Formula	Symmetry	Case	Theory	Remark	net magnetic moment μ [Bohr magnetons per atom]	measured
UAgGa	#194	-	SCAN+rVV10	-	1.1	-
Zr2TiAg3	#123	fixed Zr2TiZn3 cell	PBEsol	-	0.1	-
Mn3Ga	Fm-3m	-	PBEsol	not the ground state	0.7	Mn3Ga (cubic D0_3, Fm-3m): saturation moment per atom = 0.133 μB (film, 300 K, on V-buffered MgO, possible atomic disorder)
Sn2MnTe4	#12	UUD spin structure	optB86b-vdW	-	0.2	-
MnAu6Li	#12	fixed MnAu6Zn cell	PBEsol	-	0.6	-
ReFe2Si3	#65	fixed MnFe2Si3 cell	MS-B86bl	-	0.6	-
KMn2F7	#65	-	r2SCAN	-	0.8	-
SrVMnP2	I-4m2	-	HSE06	doubtful	0.4	-